Computed values

We ran DFT-PBEsol on GeTe (germanium telluride) (R3m) (polar rhombohedral structure, uniaxial tension along [21̄1̄3], other stresses relaxed) (remark: not checked against measurements; the functionals may not fail in the same way) and found that its engineering tensile strain at peak stress is 15 %.

We ran DFT-r2SCAN on SrF₂ (strontium fluoride) (Fm3̄m) (fluorite structure, uniaxial tension along [110], all other stress components relaxed) (remark: not checked against measurements; in r2SCAN an instability sets in before the peak) and found that its engineering tensile strain at peak stress is 25 %.